compound & system & theory & remark & intrinsic coercive field from the path's steepest slope (forward) [MV/cm] & intrinsic coercive field from the path's steepest slope (backward) [MV/cm] \\
\hline
La/V co-substituted Pca2₁ HfO$_2$ (La on 3.12% of cation sites, V on 3.12% of cation sites) & zero external stress, single Hf$_{30}$LaVO$_{64}$ SQS cell, concerted ferroelectric switching via tetragonal geometry & PBEsol & the same calculation in r2SCAN+rVV10 missed its lab check; the tetragonal structure is distorted; real films switch at far lower fields & 17.7 & 13.4 \\